At the r2SCAN on HSE06 geometries level, a silicon atom occupying an indium lattice site complexed with interstitial oxygen in bixbyite In2O3 (charge 0, spin 1/2, on the In site with 6 O at a mean 2.19 Å, about C1 symmetry, nucleus: In with 7 O at 2.09 to 2.47 Å, 2.09 Å from the atom with the most spin) (remark: this charge is never the stable one; the isotropic part lacks core polarization) shows an isotropic ¹¹⁵In hyperfine coupling a of -77.9 MHz and an axial ¹¹⁵In hyperfine coupling b (A∥ = a + 2b) of -1.71 MHz.